First-principles data

Task: estimate the r2SCAN result for CuScY2 (space group Pnma, no. 62).
Answer: real part of the relative permittivity at 633 nm -1.9 and Im(ε) at 633 nm 19

Q: What does r2SCAN give for MoScB4 (space group Immm, no. 71)?
A: The average volume of scandium atoms by Bader partitioning is 8.5 Å^3, the average volume of molybdenum atoms by Bader partitioning is 12.7 Å^3 and the average volume of boron atoms by Bader partitioning is 8.4 Å^3.

Q: What does r2SCAN give for Pt12TiSc3 (space group P4/mmm, no. 123)?
A: The C_abs/V of a small sphere in water (400–700 nm) is 7.3 μm²/μm³ and the C_abs/V of a small sphere in water (700–1350 nm) is 3.1 μm²/μm³.

Task: estimate the r²SCAN+rVV10 result for C24H18Cl4N2O8 (space group P-1, no. 2).
Answer: elastic constant C44 11.9 GPa, elastic constant C55 13.7 GPa, elastic constant C66 11.9 GPa, elastic constant C14 -2.7 GPa, elastic constant C15 -6.2 GPa and elastic constant C16 -2.5 GPa

Q: What does r2SCAN give for Ru3TaSi2 (space group P4/mmm, no. 123)?
A: The C_abs/V of a small sphere in water (400–700 nm) is 10 μm²/μm³ and the C_abs/V of a small sphere in water (700–1350 nm) is 8.7 μm²/μm³.

Q: What does r2SCAN give for FeWTi2 (space group P4/mmm, no. 123)?
A: The worst-axis resistivity scaling figure of merit ρ0 × λ is 25.1 ×10⁻¹⁶ Ω m².

Task: estimate the r2SCAN result for TaVPt2 (space group Cmmm).
Answer: DOS at EF 0.52 per eV per atom

Task: estimate the r2SCAN result for Lu4PdGa12 (space group Im-3m).
Answer: reflectivity at 450 nm 65 %, reflectivity at 550 nm 61 %, reflectivity at 633 nm 63 % and reflectivity at 650 nm 64 %

Q: What does r²SCAN+rVV10 shifted to the HSE06 gap give for Cd2SrSb2 (space group P-3m1, no. 164)?
A: The calculated energy difference ΔE (absorption onset minus band gap) is 0.21 eV, the absorption threshold for vertical transitions at α = 10 μm⁻¹ is 1.92 eV, the direct optical absorption coefficient α at λ = 589 nm is 14 per μm and the theoretical maximum power conversion efficiency of a 0.5 μm thick solar cell from direct absorption is 17.8 %.

Q: What does r2SCAN give for Al2CuY8 (space group C2/m, no. 12)?
A: The DOS at EF is 0.86 per eV per atom.

Task: estimate the r2SCAN result for CrRh2Ir5 (space group I4/mmm).
Answer: modulus of rigidity 203 GPa, elastic modulus 501 GPa, Poisson ratio 0.24, density 18.2 g/cc, B 318 GPa and universal anisotropy index A^U 0.26

Q: What does r2SCAN give for Sm5Ir2 (space group C2/c)?
A: The average QTAIM charge of Sm is 1.03 e and the average QTAIM charge of Ir is -2.58 e.